Simulation summary

LDA on r2SCAN+rVV10 geometries predicts that a free-standing (110) film of 6 cation layers cut from tetragonal (P42/nmc) Hf0.5Zr0.5O2 (indexed on a 3.6 × 3.6 × 5.2 Å cell, Hf and Zr in alternate planes, with 2 NH3 taken up on each face per 26 Å² cell) (remark: not checked against measurements; the bare film is only metastable; it may have no barrier to the lower form; only metastable) has a total-energy change on adsorption per NH3 added to the pristine slab (negative if stabilizing) of -1.387 eV.